Calculated properties

1. polar orthorhombic (Pca21) HfO2, (111) epitaxial film, -2% biaxial strain, polarization reversal of 32 formula units along the lowest path found without constraints: r2SCAN+rVV10 volume per cation site (at the transition state) 32.58 Å³, calculated band gap (at the transition state) 5.1 eV
2. Al0.67Sc0.33N in the NaCl (B1) structure containing 8.33% lanthanum on the metal sites, fully relaxed Al28Sc16La4N48 supercell, one special quasi-random structure: r2SCAN+rVV10 volume per cation site 21.14 Å³